DFT results

When an ordered monolayer of the carboxylic acid C9H18O2 (R-COOH → RCOO* + ½ H2, R = octyl) on clean Cu(100) single-crystal surface is calculated with r2SCAN+rVV10 on rev-vdW-DF2 geometries (remark: not checked against measurements; a small difference, which magnifies errors), the grafting energy per additional molecule between grafting densities of 3.94 and 4.51 nm⁻² (negative = favourable) is -1.6 eV and the grafting energy per additional molecule between grafting densities of 4.51 and 5.26 nm⁻² (negative = favourable) is -1.8 eV.